Calculated properties

1. MgMnSn in P4/nmm, Cd-on-Mg substitution, 1-in-8 replacement: DFT-r2SCAN density of states within about 0.4 eV of the Fermi level 0.435 states/eV per atom, spin polarisation near the Fermi level -29.80 %, net spin moment of the cell 30.98 μB, largest spin moment on one atom 4.077 μB